First-principles data

DFT-PBEsol gives the monoclinic AgYS₂ (100) surface in P2/m, no. 10 (6.5 Å film) an ionization energy of 5.04 eV.
DFT (LDA) predicts that a freestanding sheet of monoclinic GeBiGaTe₄ in C2/m, no. 12 (2 layers) has an ionization energy of 4.79 eV.
DFT-r2SCAN predicts that the cubic ScRbCs₂F₆ (110) surface in Fm3̄m, no. 225 (13.2 Å film) has an ionization energy of 7.45 eV.
HSE06@PBE predicts that the trigonal LuLaO₃ (112̄0) surface in P3m1, no. 156 (5.6 Å film) has an ionization energy of 5.33 eV.
HISS gives the rhombohedral AuHfN (112̄0) surface in R3̄m, no. 166 (10.5 Å film) an ionization energy of 4.45 eV.
DFT-HSE06 predicts that the monoclinic BiCuO₂ (010) surface in C2/m, no. 12 (5.4 Å film) has an ionization energy of 5.18 eV.
DFT-PBEsol predicts that the cubic RhAgRb₂Cl₆ (110) surface in Fm3̄m, no. 225 (14.0 Å film) has an ionization energy of 5.85 eV.
HSEsol gives the (010) surface of BaCaO2 in Pnma (7.3 Å film) an ionization energy of 3.63 eV.
DFT-r2SCAN predicts that the monoclinic HgRbBr₃ (110) surface in C2/m, no. 12 (8.3 Å film) has an ionization energy of 6.88 eV.
DFT (LDA) predicts that the rhombohedral ordered Mg₀.₂₅Hg₀.₂₅Zn₀.₅S (112̄0) surface in R3m, no. 160 (9.8 Å film) has an ionization energy of 5.91 eV.
HISS gives the tetragonal AlBaSiF (100) surface in P4/nmm, no. 129 (12.6 Å film) an ionization energy of 3.47 eV.
DFT-r2SCAN gives the monoclinic HgMg₂Se₃ (010) surface in Cc, no. 9 (19.1 Å film) an ionization energy of 6.29 eV.
DFT-r2SCAN gives the (010) surface of Li2NbO3 in C2/m (13.2 Å film) an ionization energy of 3.92 eV.
DFT-r2SCAN predicts that a freestanding sheet of PdCl₂ has an ionization energy of 6.72 eV.
DFT-r2SCAN predicts that the (110) surface of RbCl2F in P4/mmm (14.0 Å film) has an ionization energy of 6.46 eV.
MGGAC gives the orthorhombic ordered Cd₀.₅Zn₀.₅S (100) surface in Pmn2₁, no. 31 (7.9 Å film) an ionization energy of 6.69 eV.
WC predicts that a P-on-As substitution (site 2 of 2) in a sheet of As₂S₂Se (1 in 8) (remark: doubtful) has an ionization energy of 5.35 eV.
PBEsol+D3(BJ) gives the triclinic BaSiTe₃ (001) surface in P1̄, no. 2 (7.9 Å film) an ionization energy of 4.98 eV.
TASK gives the tetragonal ZnAgAsO₄ (100) surface in I4̄, no. 82 (7.5 Å film) an ionization energy of 6.62 eV.
DFT (LDA) gives the monoclinic Bi₃ScO₆ (010) surface in P2₁/c, no. 14 (9.2 Å film) an ionization energy of 5.76 eV.
DFT-PBEsol predicts that a (110)-oriented film of MnInI₃ (about 8 Å thick (on the ordered crystal's own axes)) (remark: not the ground state) has an ionization energy of 5.68 eV.
N12-SX gives a freestanding sheet of ordered MoS₀.₅Se₀.₅Te (remark: doubtful) an ionization energy of 5.36 eV.
HISS+SOC predicts that the monoclinic HgGeSe (100) surface in P2₁/m, no. 11 (7.9 Å film) has an ionization energy of 4.85 eV.
DFT-PBEsol gives a sheet of Ge2SSe an ionization energy of 4.43 eV.
HSE12s+SOC gives the monoclinic SnY₂Te₄ (001) surface in C2/m, no. 12 (20.3 Å film) an ionization energy of 5.34 eV.
DFT-PBEsol predicts that the rhombohedral AlIn₄N₂As₃ (112̄0) surface in R3m, no. 160 (3.9 Å film) has an ionization energy of 5.18 eV.
DFT-r2SCAN predicts that the hexagonal CdO (0001) surface in P6₃/mmc, no. 194 (9.5 Å film) has an ionization energy of 5.45 eV.
optB86b-vdW gives the monoclinic SiGe₂N₄ (010) surface in P2₁/m, no. 11 (6.0 Å film) an ionization energy of 6.32 eV.
MS1 predicts that the tetragonal ordered CdSn₀.₅Si₀.₅P₂ (100) surface in I4̄, no. 82 (14.4 Å film) has an ionization energy of 5.12 eV.
HISS predicts that a (112̄0)-oriented film of BeK₂Rb₂As₂ (about 8 Å thick (on the ordered crystal's own axes)) has an ionization energy of 3.07 eV.
TASK gives the trigonal Cd₂PbSTe₂ (112̄0) surface in P3m1, no. 156 (4.7 Å film) an ionization energy of 5.56 eV.
HSE06+D3 gives a freestanding sheet of monoclinic ordered MoS₁.₅Te₀.₅ in P2/m, no. 10 (1 layer) (remark: doubtful) an ionization energy of 6.46 eV.